PET-OMat-S+D3(BJ) (machine-learned potential) predicts that a sheet of orthorhombic Sb2Se3 (Pnma) (1 layer) has a cleavage energy of 0.5 J/m².